DFT results

| formula | functional | remark | minimum energy thermochemically required for the reaction at 0 K [eV] |
|---|---|---|---|
| the gas-phase dissociative electron attachment e⁻ + AuMe2(PMe3) → AuMe2⁻ + PMe3 | PBE0-D3(BJ)//ωB97X-D3(BJ) | not checked against measurements | -1.37 |